DFT results

Crystal	System	Method	Remark	Result
O_ad on the Ni/Si-terminated (111) facet of NiSi	-	rev-vdW-DF2	this method missed its lab check	formation energy w.r.t. H2O(g) + H2(g) -1.29 eV
cobalt on the Al sublattice at the Σ3 (112)[1-10] symmetric tilt grain boundary in RuAl with the CsCl structure	areal solute density 1.15 atoms/nm²	DFT (LDA)	the functionals differ on the solute's moment	Co dopant magnetic moment 0.00 μ_B